Computed values

[r2SCAN] trigonal Cu2Al3 (space group P-3m1), point defect Sc_{Al} (6-fold site), substitution level 1/27 (remark: doubtful): substitution energy = 0.22 eV
[PBEsol] hexagonal HfZrMoN3 (space group P-6m2), point defect V_{N}^{0} (next to 3 Hf and 3 Zr), 48 atoms per supercell, pure elements as reference: E_form = 3.55 eV
[rev-vdW-DF2] trigonal MgZn2O3 (space group P3m1), point defect Ag_{Zn} (site 4 of 4), substitution level 1/16: total spin moment ms of the cell = 0.983 Bohr magnetons, largest local spin magnetic moment μ_spin = 0.275 Bohr magnetons
[LDA] BaFeCoP2 (space group I-4m2), neutral Co vacancy, 25-atom cell: DOS near EF (about ±0.4 eV) = 0.585 states/eV per atom
[r2SCAN] monoclinic Sr2CaNbO6 (space group P21/c), point defect V_{O}^{0} (site 1 of 3), 40 atoms per supercell, pure elements as reference: E_form = -0.75 eV
[HLE17] orthorhombic perovskite zinc metagermanate, point defect Bi_{Ge}, substitution level 1/8: largest local spin magnetic moment μ_spin = 0.158 Bohr magnetons
[PBEsol] tetragonal CaMgLa2 (space group P4mm): bulk modulus B = 25 GPa
[r2SCAN] monoclinic Sc3Cu4Si4 (space group C2/m), point defect Ge_{Si} (3-fold site), substitution level 1/12: DOS near EF (about ±0.4 eV) = 0.236 states/eV per atom
[r2SCAN+rVV10] CaTlTeI (space group R3m), neutral I interstitial, 28-atom cell (remark: doubtful): total spin moment ms of the cell = 0.222 Bohr magnetons, largest local spin magnetic moment μ_spin = 0.068 Bohr magnetons
[PET-OMAD-S (machine-learned potential)] mitrofanovite Pt3Te4 (space group R-3m), point defect Mo_{Pt} (next to 3 Pt and 3 Te), substitution level 1/12: substitution energy = 1.20 eV
[PBEsol] tetragonal HfTiFe2Ir2Ga2 (space group P-4m2), point defect Si_{Ga} (site 1 of 2), substitution level 1/8: DOS near EF (about ±0.4 eV) = 0.543 states/eV per atom, degree of spin polarisation around EF = 5.17 %, total spin moment ms of the cell = 0.287 Bohr magnetons, largest local spin magnetic moment μ_spin = 0.047 Bohr magnetons
[HSE06] HfAlC2 (space group P4/mmm), (110) surface, 13.5 Å film: calculated band-gap energy = 0.00 eV